When Na₃NpS₄ (No. 13) is calculated with DFT (r2SCAN), the me*[001] is 3.1 m_e and the electron effective mass along the b axis is 20 m_e.

We ran DFT (r2SCAN) on YGaO3 (R-3c) and found that its effective mass of electrons in the (001) plane is 0.66 m_e and its me*[001] is 0.40 m_e.

We ran r²SCAN+rVV10 on RbZnRuBr₆ (No. 149) and found that its effective mass of electrons in the (001) plane is 3.9 m_e and its me*[001] is 19 m_e.

When Ag₃PtRh₃O₈ (No. 12) is calculated with DFT (r2SCAN), the electron effective mass along the b axis is 0.50 m_e, the me* (⊥ ab) is 0.59 m_e and the me*[100] is 1.4 m_e.

We ran r²SCAN+rVV10 on CuAlGeTe₄ (No. 82) and found that its effective mass of electrons in the (001) plane is 0.49 m_e and its me*[001] is 0.33 m_e.

When Pa₂Np₂S₇ (No. 8) is calculated with DFT (r2SCAN), the electron effective mass along the b axis is 0.93 m_e and the me*[001] is 4.1 m_e.

We ran DFT (r2SCAN) on RaCrTeO₆ (No. 5) and found that its effective mass mn* for electrons 6° away from [101] is 6.7 m_e and its effective mass mn* for electrons 2° away from [10−1] is 46 m_e.

When RbAg₂Cd₂Cl₇ (No. 139) is calculated with r²SCAN+rVV10, the effective mass of electrons in the (001) plane is 0.34 m_e and the me*[001] is 1.2 m_e.

We ran DFT (r2SCAN) on DyWO₄Br (No. 2) and found that its effective mass mn* for electrons 23° away from [1−11] is 1.3 m_e, its me* (19° from a*) is 1.8 m_e and its effective mass mn* for electrons 9° away from [011] is 2.1 m_e.

We ran r²SCAN+U on Ag₅CrCl₈ (No. 65) and found that its me*[100] is 14 m_e.

We ran r²SCAN+U on AgFe₂Mo₃O₁₂ (No. 2) and found that its electron effective mass along the b axis is 6.5 m_e.

We ran DFT (r2SCAN) on TlY(SeO₄)₂ (No. 12) and found that its electron effective mass along the b axis is 0.60 m_e, its effective mass mn* for electrons 13° away from [10−1] is 0.91 m_e and its effective mass mn* for electrons 17° away from [101] is 1.7 m_e.

We ran DFT (r2SCAN) on TlGd(SeO₄)₂ (No. 164) and found that its effective mass of electrons in the (001) plane is 0.97 m_e and its me*[001] is 2.2 m_e.

We ran DFT (r2SCAN) on Ca₄N₂Se (No. 63) and found that its electron effective mass along the b axis is 0.45 m_e, its me*[100] is 0.47 m_e and its me*[001] is 0.60 m_e.

When RaVS₃ (No. 36) is calculated with DFT (r2SCAN), the electron effective mass along the b axis is 3.7 m_e, the me*[100] is 3.9 m_e and the me*[001] is 4.2 m_e.

We ran r²SCAN+rVV10 on Sr₂PbI₆ (No. 12) and found that its electron effective mass along the b axis is 0.28 m_e, its electron effective mass along a direction 3° from the reciprocal axis c* is 2.3 m_e and its effective electron mass at 3° to the a direction is 17 m_e.

We ran r²SCAN+rVV10 on C₁₅H₁₀ClFO₃S (No. 2) and found that its electron effective mass at 8° from the b axis is 3.6 m_e, its me* (12° from a*) is 10 m_e and its electron effective mass along a direction 14° from the reciprocal axis c* is 28 m_e.

We ran DFT (r2SCAN) on PdSc₂NpO₈ (No. 65) and found that its me*[001] is 0.88 m_e, its me*[100] is 1.7 m_e and its electron effective mass along the b axis is 2.1 m_e.

When Tb₃CuSiS₇ (No. 173) is calculated with DFT (r2SCAN), the effective mass of electrons in the (001) plane is 0.91 m_e and the me*[001] is 0.68 m_e.

We ran r²SCAN+U on Tl₂HgUBr₆ (No. 1) and found that its effective mass mn* for electrons 10° away from [1−10] is 21 m_e.

When HoMo₂SbO₉ (No. 15) is calculated with DFT (r2SCAN), the conduction-band effective mass at 20° from the c axis is 1.9 m_e, the electron effective mass along the b axis is 3.3 m_e and the me* (20° from a*) is 3.5 m_e.

When KVO₃ (potassium metavanadate) (No. 57) is calculated with DFT (r2SCAN), the me*[001] is 2.2 m_e, the electron effective mass along the b axis is 14 m_e and the me*[100] is 19 m_e.

When Ba₂AgO₂Br (No. 166) is calculated with r²SCAN+rVV10, the effective mass of electrons in the (001) plane is 0.84 m_e and the me*[001] is 3.2 m_e.

We ran r²SCAN+U on SrLaMnWO₆ (No. 82) and found that its effective mass of electrons in the (001) plane is 2.9 m_e and its me*[001] is 2.9 m_e.

When RaNi₂S₄ (No. 11) is calculated with DFT (r2SCAN), the effective electron mass at 2° to the a direction is 0.98 m_e, the electron effective mass along the b axis is 1.5 m_e and the electron effective mass along a direction 2° from the reciprocal axis c* is 2.4 m_e.

When Hg3ZrS2Cl6 (P21/c) is calculated with r²SCAN+rVV10, the electron effective mass along a direction 17° from the reciprocal axis c* is 1.1 m_e, the electron effective mass along the b axis is 1.4 m_e and the effective electron mass at 17° to the a direction is 1.6 m_e.

When RbMgVBr₆ (No. 5) is calculated with r²SCAN+U+rVV10, the conduction-band effective mass along the bc-plane normal is 4.3 m_e and the electron effective mass along the b axis is 7.4 m_e.

We ran r²SCAN+rVV10 on BaCeAgTe₂Se (No. 63) and found that its me*[100] is 0.63 m_e, its electron effective mass along the b axis is 0.76 m_e and its me*[001] is 1.3 m_e.

When ordered Sr₀.₅Ca₁.₅Sn (No. 26) is calculated with DFT (r2SCAN), the me*[100] is 0.12 m_e, the electron effective mass along the b axis is 0.65 m_e and the me*[001] is 0.71 m_e.

We ran r²SCAN+rVV10 on Pb₂PoI₂ (No. 166) and found that its effective mass of electrons in the (001) plane is 0.18 m_e and its me*[001] is 1.6 m_e.

We ran r²SCAN+U on BaCdCoF₆ (No. 163) and found that its effective mass of electrons in the (001) plane is 0.56 m_e and its me*[001] is 0.63 m_e.

When LaMnCrO₆ (No. 163) is calculated with r²SCAN+U, the effective mass of electrons in the (001) plane is 2.6 m_e and the me*[001] is 2.6 m_e.